## Ga_Hf defect near the interface between amorphous HfO2 and the amorphous In3GaZn2O8 beneath it, interface 2, depth 0.7 Å into a-HfO2, 8 oxygen neighbors
HSE results
remark: one site in one model; shallow levels aren't counted
q(EF = E_VBM), a-In3GaZn2O8: 0.00 e
q at EF = E_CBM of amorphous In3GaZn2O8: -1 e

## reaction Ru(C6H6)(chd)* + O* → Ru(cyclo[CCHCHCHCHCH])(chd)* + OH* on Ru(0001) precovered with 7.5 O per nm², 1.59 nm² cell, chd: 1,3-cyclohexadiene
RPBE//rev-vdW-DF2 results
remark: a lower path, on which other bonds change too, may exist
transition-state energy relative to the separately adsorbed reactants: 1.02 eV

## clean Au(111), etch step ClF3(g) → ClF2 (on 2 Au) + F (on 2 Au) (ClF3 breaking its Cl-F bond), surface area of 1.16 nm² per cell
r2SCAN+rVV10 results
change in zero-point energy from the separated reactants to the product: -0.04 eV

## gallium(III) arsenide in F-43m, Au_Ga substitutional defect at a 90° Shockley partial with As core, Burgers vector 1/6⟨112⟩, line along ⟨110⟩, glide plane (111), core structure: glide set, with the double-period reconstruction, one defect per 16.0 Å of line
r²SCAN results
shortest interatomic distance from Au in the bulk crystal (charge state -1): 2.49 Å
Löwdin partial charge of Au in the bulk for the -1 charge state: 0.67 e
m_Hirshfeld(Au) in the bulk, q = -1: 0.20 μ_B

## (0001) surface of α-Al2O3, hydroxylated with 15.3 bridging OH per nm², reaction O-H* + YCp3 → O-Y(C5H5)2* + CpH (first ligand exchange), in-plane supercell area of 1.37 nm²
r2SCAN+rVV10 results
remark: not checked against measurements
energy of reaction ΔEr (reactants and products both separated): -0.42 eV
energy of reaction ΔEr at the most favourable site studied (reactants and products both separated): -0.74 eV
energy of the adsorbed products relative to the separated reactants, prior to desorption: -1.05 eV
gaseous product desorption energy: 0.63 eV

## gas-phase dissociative electron attachment e⁻ + LaCp2H → LaCpH + Cp⁻
B2GP-PLYP-D3(BJ)//ωB97X-D3(BJ) results
remark: not checked against measurements
thermochemical threshold Eth(0 K): 2.72 eV

## stibnite antimony(III) sulfide in Pnma, calcium at the antimony position, Wyckoff position 4c, coordinated by 6 S at an average distance of 2.84 Å
DD-RSH-CAM results
remark: a lower state may be missing; this method missed its lab check
maximum stable charge state, q_max: 1 e
lowest stable charge state: -1 e

## P-for-Si substitution in the near-interface region of SiO2 on polar-oriented 4H-SiC, 2.3 Å into the amorphous SiO2 from interface 2, the C face, (000-1), of 4H-SiC against SiO2, at a site bonded to 1 C + 3 O, Fermi level at the VBM of 4H-SiC, against black P and Si
r²SCAN results
remark: one site in one model; its depth differs with its charge; not checked against measurements
formation energy of the defect with charge q = +1: 0.84 eV

## Si2N2O in Cmc21, Al on Si's site next to B on Si's site, charge 0, spin 1, about C1 symmetry, nucleus: B with 1 O at 1.44 Å and 3 N at 1.54 to 1.66 Å, part of the defect, 1.58 Å from the atom with the most spin
r2SCAN on HSE06 geometries results
e²qQ/h for ¹¹B: 0.82 MHz
local spin population from Voronoi analysis: -0.026 electrons

## one Sn atom on free-standing monolayer 1H-WSe2 with a vacancy of one W and three of its Se neighbours (cut from the upper face)
RPBE on r2SCAN+rVV10 geometries results
remark: not checked against measurements; assumes that the spin changes freely; leaving the opening costs more
activation energy for penetration of the sheet from its lowest-energy site: 0.80 eV

## a-GaZnO (Ga:Zn = 5:1), O atom (neighbours Ga at 1.79 Å (which has 4 O), Ga at 1.93 Å (5 O), Zn at 2.00 Å (4 O)), no defects, quench #8, broadening = 1 eV, energy calibrated to expt. ZnO peak
LAK with a full core hole on r2SCAN geometries results
remark: such values missed their lab check; a learned potential made the glass
O K-edge absorption onset at a cross section of 0.25 Mb: 532.20 eV
O K-edge XAS centroid (528–548 eV): 538.45 eV
location of the 1st of 4 maxima in the O K-edge absorption cross-section: 534.5 eV
O K-edge XAS peak position (peak 2 of 4): 536.4 eV
O K-edge XAS peak energy E_peak (3rd of 4): 539.3 eV
O K-edge XAS peak position (4th of 4 peaks): 541.2 eV

## near-surface B diffusion into the Al-terminated Al3Ti(110) slab, 1.4 × 10¹⁴ B atoms/cm², migration from the most favorable site no deeper than 2.15 Å to the most favorable one 2.15–5 Å deep
RPBE on rescaled rev-vdW-DF2 geometries results
remark: not checked against measurements
overall activation barrier Ea (not ZPE-corrected): 1.41 eV

## bond scission of adsorbed SiF2CH3 that gives SiFCH3* and F* on platinum (111)
harmonic transition-state theory on rev-vdW-DF2 results
remark: this method missed its lab check on barriers
log₁₀ of the forward rate constant kf (s⁻¹) at 200 °C: -4.2
log₁₀ of the forward rate constant kf (s⁻¹) at 300 °C: -1.2
log₁₀ of the forward rate constant kf (s⁻¹) at 400 °C: 0.9
log10 of the site-normalized backward rate constant in s⁻¹ at unit coverages, 300 °C: 11.3

## ZB indium(III) phosphide, pair made of phosphorus on the indium site and phosphorus on the indium site, charge -1, spin 1/2, about C1 symmetry, nucleus: In with 4 P at 2.56 to 2.57 Å, 4.45 Å from the atom with the most spin
HSE results
remark: this charge is never the stable one; the isotropic part lacks core polarization
isotropic hyperfine coupling constant a_iso for ¹¹⁵In: 108 MHz
anisotropic ¹¹⁵In hyperfine interaction constant b (A∥ = a + 2b): 8.96 MHz

## Al3Lu in Pm-3m, pair made of a lutetium vacancy and nitrogen in an interstitial position
RPBE results
remark: not checked against measurements
formation energy relative to the most stable N site in the extreme Al-rich limit, where a native defect has zero formation energy: 0.00 eV
formation energy relative to the most stable N site in the extreme Lu-rich limit, where a native defect has zero formation energy: 2.31 eV
formation energy relative to the most stable N site, at the midpoint of the chemical potential range: 1.03 eV

## gas-phase dissociation SbMe2(OiPr) → SbMe(OiPr) + CH3
r2SCAN-D4//ωB97X-D3(BJ) results
remark: not checked against measurements
D_0: 2.28 eV

## the aqueous cleavage of the Si-C bond of SiF3-CH3 (a cluster model of a low-k organosilicate) by water, 1 further explicit water, in pure water, associative path
ωB97M-V/SMD//B3LYP-D4 results
remark: this method missed its lab check
ΔG‡ at 25 °C (maximum rise in G from the reactants or any prior minimum): 163.8 kJ mol⁻¹
log₁₀(k_TST/s⁻¹) per bond (pure H₂O, 25 °C): -15.9

## ScAl in Pm-3m, free-standing [111] NW (diameter 1.26 nm), wire stoichiometry Al19Sc19, 38 atoms in the 1D unit cell
r²SCAN results
remark: partly reconstructed from the ideal cut; magnetic here, unlike the bulk, perhaps spuriously
average relaxation-induced bond strain with respect to the ideal as-cut geometry: 1.3 %
maximum internuclear distance across the wire: 10.8 Å

## OH/H2O-terminated AlN(0001) (3:1 ratio, all topmost Al sites occupied), etch step *Al + *OH + HCl(g) → *Al-Cl + H2O(g) (HCl turning OH into H2O), simulation cell of 1.00 nm²
RPBE//r2SCAN+rVV10 results
remark: not checked against measurements; other bonds change too; the polar slab has an unscreened field; the surface is metastable, as it has a lower form
energy of reaction for infinitely separated reactants and products: -0.13 eV
ΔE (separated reactants → adsorbed products): 0.52 eV

## amorphous-phase Al3O3N, one Kr atom, most stable site in a single supercell, center 2.48 Å from the nearest unperturbed host atom, shortest guest–host distance d(Kr–O) = 2.75 Å, static
r2SCAN+rVV10 results
remark: a learned potential made the glass
rigid-host harmonic ω_max of the guest: 190 cm-1
guest harm. vib. freq. (2nd highest, glass fixed): 140 cm-1
3rd largest harmonic wavenumber of the guest species with the host immobilized: 80 cm-1

## reaction 1/2 [RhCl(CO)2]2(g) + 1/4 Si2H6(g) → Rh(s) + 1/2 SiCl2(g) + 2 CO(g) + 3/4 H2(g)
r2SCAN+rVV10//rev-vdW-DF2 results
remark: this method missed its lab check, putting depositions too far uphill
reaction free energy at 200 °C with each gas at 1 bar: 0.03 eV
reaction free energy at 300 °C with each gas at 1 bar: -0.31 eV
reaction free energy at 400 °C with each gas at 1 bar: -0.64 eV

## Si in the Σ19 (331)[1-10] symmetrical tilt grain boundary of fcc Al, substitutional at Al site, 1.15 solute atoms/nm²
PBEsol + Landauer transport results
remark: the same calculation in r2SCAN missed its lab check on pure metals' clean boundaries; may not be converged
RA_doped − RA_clean: -0.002 fΩ m²
specific resistance: 0.336 fΩ m²
average electron reflection coefficient: 32.9 %
area-normalized Landauer conductance: 0.9769 ×10¹⁵ S/m²

## wurtzite ZnO in P63mc, Li on Zn's site next to Mg on Zn's site, charge 0, spin 1/2, about Cs symmetry, nucleus: Zn with 4 O at 1.94 to 2.01 Å, 2.01 Å from the atom with the most spin, mean of 2 alike
HSE results
eQV_zz/h (⁶⁷Zn): 18.1 MHz
η: 0.41
local spin population from Voronoi analysis: 0.007 electrons
net s-electron spin within the atom's projector augmented-wave sphere: -0.005 electrons
p-orbital spin population in the atom's PAW sphere: -0.006 electrons
Nd↑ − Nd↓ in the atom's PAW sphere: 0.019 electrons

## amorphous-phase La2O3, reaction La-O + H2O → La-OH + H-O of one molecule with one La-O bond, for the bond with the lowest-energy transition state found
r2SCAN on r2SCAN+rVV10 geometries results
remark: barely checked against measurements; a learned potential made the glass; probably about 0.2 eV too low, to judge by coupled cluster on molecules; the search is unsure in glasses with a metal; the molecule may have easier ways to react; the attacked bond doesn't fully break
ETS − E(lowest state of the molecule beside the bond): 0.04 eV